DFT results

At the HISS + one-dimensional multiphonon theory with HSE06 coupling level, interstitial Co in monoclinic HfO2 [P21/c] (net spin 1 μB at charge 0 and 0 μB at charge -1) (remark: a lower electronic state was found; such values missed their lab check badly, and real capture can be far faster) shows a σ_n(T = 300 K) for direct multiphonon capture of an electron at a defect of charge 0 of 1e-16 cm². At the HSE06 + one-dimensional multiphonon theory level, Pt on Si's site in beta-Si3N4 [P63/m] (net spin 1 μB at charge +1 and 0 μB at charge 0) (remark: depends on where the coupling is taken; such values missed their lab check badly, and real capture can be far faster) shows a hole trapping cross-section at room temperature, direct multiphonon mechanism, trap charge 0 before capture of 9.4e-16 cm², a hole trapping cross-section at 150 K, direct multiphonon mechanism, trap charge 0 before capture of 1.2e-15 cm², a hole trapping cross-section at 450 K, direct multiphonon mechanism, trap charge 0 before capture of 8.3e-16 cm², a direct multiphonon hole capture coefficient at room temperature for the defect in charge state 0 of 1.1e-08 cm³/s and an apparent activation energy E_σ for hole capture at charge 0, from the cross-section near 300 K of -0.01 eV. At the DD-r²SCAN + one-dimensional multiphonon theory with HSE06 coupling level, a Ga-on-N antisite defect in GaN (total magnetic moment 1 μB for q = +3 and 2 μB for q = +2, metastable configuration at q = +2) (remark: one charge is never the lowest (negative U); one vibration describes it poorly; from an extrapolated curve; other routes probably dominate; depends on where the coupling is taken; such values missed their lab check badly, and real capture can be far faster) shows a σ_n(T = 300 K) for direct multiphonon capture of an electron at a defect of charge +3 of 6.2e-22 cm². According to HISS + one-dimensional multiphonon theory with HSE06 coupling, a Pd atom occupying a Si lattice site in 4H-SiC [#186] (Si(h) site, total magnetization 2 μ_B (q = 0) and 3 μ_B (q = -1)) (remark: from an extrapolated curve; other routes probably dominate; such values missed their lab check badly, and real capture can be far faster) has a hole trapping cross-section at room temperature, direct multiphonon mechanism, trap charge -1 before capture of 3.6e-21 cm².